{"compound": "(10-10) Ba2Pt3Ag8Cd6 surface", "space_group": "R-3m", "method": "r²SCAN", "vacuum work function [eV]": 3.70}